Cl trapped at a vacancy of Ti in TiN [Fm-3m] (Cl next to 6 N and 4 Ti, including the vacancy's formation, Cl taken from HCl with release of H2, removed Ti referred to the pure element) was studied in RPBE on rescaled r²SCAN geometries (remark: not checked against measurements), where its dissolution energy neglecting zero-point vibrations equals 9.70 eV and its heat of solution with the ZPE correction calculated in r2SCAN equals 9.72 eV.

One phosphorus atom captured by a single vacancy in Rh (rhodium metal) [Fm3̄m] (vacancy creation plus P insertion beside 12 Rh, PH₃ dissociating to supply P and give off H₂) was studied in RPBE on rescaled r²SCAN geometries (remark: not checked against measurements), where its dissolution energy neglecting zero-point vibrations equals -0.06 eV.

C trapped at a vacancy of N in TaN [P-6m2] (C next to 6 Ta, including the vacancy's formation, C taken from CH4 with release of H2, removed N referred to the pure element) was studied in DFT (r2SCAN) (remark: not checked against measurements), where its dissolution energy neglecting zero-point vibrations equals 2.84 eV and its ZPE-corrected solution energy equals 2.29 eV.

Within HSE06 on r²SCAN geometries, an extra Ir atom in amorphous HfO2 (charge +1, Fermi level at mid-gap, mean over cells' lowest sites) (remark: not checked against measurements; a learned potential made the glass; the glass settled further in some cells) is found to have a solution energy (atomic Ir reference) of -4.08 eV.